Simulation summary

Calculations on KLi2BN2 (I4/mmm, #139) with r2SCAN yield an energy spacing of the two uppermost valence bands of 0.00 eV.
With r2SCAN+rVV10, we obtain for C9H11NOS (P-1, #2) an energy spacing of the two uppermost valence bands of 0.12 eV.
With r2SCAN, we obtain for Pd2Sc2O7 (Fd-3m, #227) an energy spacing of the two uppermost valence bands of 0.00 eV.
With r2SCAN, we obtain for Bi3ScO6 (P21/c, #14) an energy spacing of the two uppermost valence bands of 0.00 eV.
With r2SCAN, we obtain for YAuGeS3 (Cmcm, #63) an energy spacing of the two uppermost valence bands of 0.28 eV.
With r2SCAN+rVV10, we obtain for CaB3O3(OH)5·H2O (P-1, #2) an energy spacing of the two uppermost valence bands of 0.00 eV.
Calculations on Na2S2O5 (P21/c, #14) with r2SCAN yield an energy spacing of the two uppermost valence bands of 0.00 eV.
With r2SCAN, we obtain for ZrVO4F (C2/m, #12) an energy spacing of the two uppermost valence bands of 0.21 eV.